We ran PBEsol ΔSCF on r2SCAN+rVV10 geometries on a surface Al atom (bonded to F and 3 N; 1.7 Å below the adsorbate-free surface's top heavy atom; one of 2 alike) beside intact adsorbed SiCl4 on AlN(0001) slab with three F adatoms per four first-layer Al atoms (adsorbate coverage of 1.00 per nm²) (remark: its lab check passed, but had no case like this; the slab has an unscreened polarization field; the slab's own field lowers the top's lines by roughly 0.55 eV against the substrate's; at best metastable, as a reacted form is lower; a bond of the surface opens) and found that its ΔBE(Al 2p3/2) vs. the substrate peak is -0.48 eV.

When a complex of an interstitial beryllium atom and phosphorus at the nitrogen position in wurtzite gallium nitride in P6$_3$mc (charge +2, Cs symmetry, local vibrational mode: the highest of 6) is calculated with HSE06 at r2SCAN's lattice, the harmonic vibrational wavenumber is 804 cm⁻¹.

When BH$_3$(ads) on Rh(211) with an initial acetylacetonate coverage of 1.7 per nm² (1.78 nm² cell, acac: acetylacetonate) is calculated with RPBE//rev-vdW-DF2 (remark: the same calculation in rev-vdW-DF2 missed its lab check on clean surfaces; the clean surface's cell may differ in width), the adsorption energy penalty vs. the clean surface (positive = weaker binding) is 0.08 eV.

When one gallium atom on free-standing monolayer 1H-MoTe$_2$ with oxygen in place of one tellurium of the upper face (landing site when arriving from above, periodic 63-atom sheet) is calculated with r2SCAN+rVV10, the highest occupied eigenvalue aligned to the electrostatic vacuum potential on the atom's side is -4.28 eV and the lowest unoccupied molecular orbital (LUMO) energy with respect to the vacuum on the atom's side of the sheet is -3.91 eV.

When near-interface O vacancy in Al$_2$O$_3$/Si(001) (interface 2 between the lower (001) face of Si and amorphous Al$_2$O$_3$, 6.7 Å into the Al$_2$O$_3$, 3 Al nearest neighbours) is calculated with TASK (remark: one site in one model; a lower structure may be missing; the same calculation in HSE06 missed its lab check), the ε(+2/+1) − E$_{VBM}$, Si is 0.69 eV.

We ran r2SCAN meta-GGA on one excess Ir atom in hydrogenated a-Si with 10% H (charge state 0, ground-state site in each structural model, averaged over models) (remark: not checked against measurements; a learned potential made the glass; an electronic state is unsure; the glass settled further in some cells) and found that its solution energy referenced to bulk Ir is -1.18 eV and its incorporation energy relative to an isolated Ir atom is -8.28 eV.

We ran RPBE//rev-vdW-DF2 on cyclo[C(CH$_3$)(SiI)CHCHCHCH]* → (MeCp)* + SiI* on the Si-terminated HfSi(210) surface (axes b < c < a) and found that its activation barrier relative to the adsorbed reactant is 0.55 eV.

We ran r2SCAN+rVV10//rev-vdW-DF2 on the SiH$_3$SiH* fragmentation step giving SiH$_3$* + SiH* on a Ti$_5$Si$_3$(0001) slab with an Si/Ti mixed termination (remark: the same calculation in rev-vdW-DF2 missed its lab check; run without spin, with rev-vdW-DF2's change with spin added; the program warned about an electronic state; an earlier saddle may be higher) and found that its activation barrier relative to the adsorbed reactant is 0.33 eV.

We ran r2SCAN-D4/SMD//B3LYP-D4 on Si–Ge oxidation by ClO⁻(aq) in SiGe modeled as the Si(GeH$_3$)$_3$-GeH$_3$ cluster (oxidation by a one-step mechanism, 1 mol dm⁻³ etchant, 3 explicit water molecules added) (remark: this method missed its lab check; the change with temperature is unreliable; only the oxidant's O transfer was searched, and its Cl transfer may be much faster; ωB97M-V's barriers for Ge and SiGe are far above those from measured etch rates) and found that its common logarithm of the transition-state theory (TST) rate per bond per second in 1 molar etchant at 80 °C is 5.0.

When an interstitial palladium atom in ZB indium phosphide (ground-state configuration along the migration path) is calculated with HSE06 hybrid DFT (remark: the same calculation in r2SCAN missed its lab check), the relaxation volume in charge state 0 is 8.9 Å^3.

We ran r2SCAN meta-GGA on a complex of yttrium at the lanthanum position and aluminum at the lanthanum position in hexagonal lanthanum oxide (charge 0, C1 but nearly Cs symmetry, local vibrational mode: the highest of 4, mainly a stretch of O-Al) (remark: its lab check passed, but had no case like this) and found that its harmonic vibrational wavenumber is 692 cm⁻¹ and its ¹⁸O-labelled mode wavenumber in the harmonic approximation (label replacing one ¹⁶O at 1.78 Å from the Al of the defect) is 686 cm⁻¹.

When a Zn atom (bonded to 5 O at 1.96 to 2.20 Å) in amorphous oxide with a metal composition of In:Ga:Zn = 1:3:2 (pristine structure from quench run 8) is calculated with LAK on r2SCAN geometries (remark: such values missed their lab check; a learned potential made the glass), the C_Q(⁶⁷Zn) is -5.8 MHz.

When the first transition state in the aqueous cleavage of the Ge-O bond of Ge(OH)3-OSiH3 (a cluster model of SiGe's oxide) by H3PO4 (1 further explicit water, etchant at 1 mol/L, associative path; at this point: Ge-O forms) is calculated with ωB97M-V/SMD//B3LYP-D4, the Ge(central)–O(leaving) Wiberg index is 0.70, the IAO partial charge of the central Ge is 1.77 e, the leaving O atom charge (IAO) is -0.99 e and the Wiberg bond index (WBI) for the incipient Ge–O bond is 0.15.

We ran r2SCAN meta-GGA on an In atom (bonded to 6 O; 2.65 Å from the defect) at interstitial H (charge +1; as a hydroxyl; nearest metals Zn at 2.3 Å, Ga at 2.5 Å, Ga at 2.6 Å, In at 2.6 Å and In at 2.9 Å) in amorphous In-Ga-Zn oxide (In:Ga:Zn = 2:1:3) (remark: not checked against measurements; a learned potential made the glass; without the cell's charged background, about 0.2 eV higher per unit of positive charge; with the core hole its sign may differ) and found that its initial-state ΔBE(In 1s) vs. the In mean in the defect-free film is 0.00 eV and its defect-induced initial-state shift in the In 1s binding energy of the same atom is 0.15 eV.

When the band of the antisymmetric C-H stretch of CH3 bonded to C (4 modes per cell) at the reacting site after the step AlMe2(OiPr) → AlMe(OiPr)* + Me* on bare Mo(110) (1.1 nm² cell) is calculated with rev-vdW-DF2 (remark: the product may have lower forms), the mean bond length ⟨r⟩ of the stretching bonds is 1.102 Å.

We ran LAK on r2SCAN geometries on an In atom (bonded to 6 O; to 5 O without the defect; 2.70 Å from the defect) at interstitial H (charge -1; as a hydroxyl; nearest metals Zn at 2.5 Å, Ga at 2.7 Å, In at 2.7 Å, Zn at 2.7 Å and In at 2.9 Å) in amorphous oxide with a metal composition of In:Ga:Zn = 3:1:1 (remark: such values missed their lab check, which had only other elements; a learned potential made the glass; it may ionize in a larger cell; metals trap two of the electrons, and in HSE06 such forms are almost never as stable as charge +1) and found that its ¹¹⁵In nuclear quadrupole coupling constant (C_Q) is 123 MHz.

We ran HSE06 hybrid DFT on an oxygen vacancy in rutile germanium dioxide in P4$_2$/mnm (overall spin moment 0 μB when the defect charge is +2, 1 μB when it is +1) (remark: one charge is never the lowest (negative U)) and found that its double donor level (+/2+) above E$_v$ is 2.77 eV and its double donor level (+/2+) below E$_c$ is 1.01 eV.

We ran HSE06 hybrid DFT on a complex of an oxygen vacancy and hafnium at the aluminum position in rhombohedral perovskite lanthanum aluminate (ground-state structure at each charge state q) (remark: rough, as the host's stress is far from linear; the supercell may bias an open shell's anisotropy; not checked against measurements) and found that its biaxial strain coefficient of the formation energy, (001) plane, tensile strain positive, charge state q = 0 is -260 meV/%, its rate of change of the formation energy with uniaxial-stress tensile strain along [100], q = 0, lowest value over orientations is -92 meV/% and its highest slope of formation energy vs. tensile strain among defect orientations, uniaxial stress along [100], charge 0 is -15 meV/%.

When a freestanding 0.79-nm-diameter nanowire oriented along the [110] direction of TaC (tantalum carbide) in Fm$\bar{3}$m (14 atoms/cell, cell formula Ta$_7$C$_7$, 300 K, I ∥ wire axis, site-projected within atomic spheres) is calculated with r2SCAN meta-GGA (remark: magnetic here, unlike the bulk, perhaps spuriously; functionals differ widely on its moments; another spin state competes), the ballistic conductance projected onto the under-coordinated atoms, normalised to the total is 90.0 %.

When a complex of indium at the tin position and fluorine at the oxygen position in rutile tin dioxide (net charge +1, electron spin 1/2, roughly Cs local symmetry) is calculated with DD-PBE0 on HSE06 geometries, the summed spin population Σρ(F) is 0.00 electrons, the summed spin population Σρ(In) is -0.01 electrons, the summed spin population Σρ(O) is 1.02 electrons and the summed spin population Σρ(Sn) is -0.01 electrons.

We ran r2SCAN meta-GGA on a Ga atom (bonded to 4 O; 3.91 Å from the defect) at an O vacancy (charge 0; the missing O was bonded to 1 In and 2 Ga; nearest metals In at 1.2 Å, Ga at 1.6 Å, Ga at 3.2 Å, Ga at 3.3 Å and Ga at 3.4 Å) in amorphous oxide with a metal composition of In:Ga:Zn = 1:4:1 (remark: such values missed their lab check; a learned potential made the glass; includes a lasting rearrangement of the glass) and found that its ⁷¹Ga C_Q is -18.5 MHz and its quadrupolar asymmetry parameter η$_Q$ is 0.10.

When a lone W adatom on the Ru-alloyed Cu(100) surface, with Ru in 25% of top-layer sites is calculated with DFT (PBEsol) (remark: not checked against measurements; a lower site may have been missed; the adatom is metastable, as it's lower once it enters or rearranges the surface; the added element's arrangement is assumed), the exchange diffusion barrier with a surface atom is 0.347 eV.

We ran r2SCAN-D4//ωB97X-D3(BJ) on dissociative electron attachment to gas-phase Cr(CO)$_4$(NH$_3$) producing Cr(CO)$_4$⁻ and NH$_3$ (remark: not checked against measurements) and found that its thermodynamic energy threshold E$_{thr}$ at 0 K is -0.59 eV.

When the dissociation step *Al(CH3)Cl2 → *AlCl2 + *CH3 on the (110) facet of RuAl terminated by both Al and Ru is calculated with harmonic transition-state theory on optB88-vdW//rev-vdW-DF2 (remark: the same calculation in rev-vdW-DF2 missed its lab check on barriers), the log10 k$_{fwd}$ (s⁻¹) at 200 °C is 8.7, the log10 k$_{fwd}$ (s⁻¹) at 300 °C is 9.4, the log10 k$_{fwd}$ (s⁻¹) at 400 °C is 9.8, the log10 of the reverse rate coefficient in s⁻¹ per surface site at 300 °C, for unit coverages of the reacting species is 10.7 and the log10 of the reaction probability per gas-surface collision at 300 °C is 0.0.